monoclinic HfAgCl6 in C2/m
functional: r²SCAN+rVV10
heat of formation: -1.51 eV per atom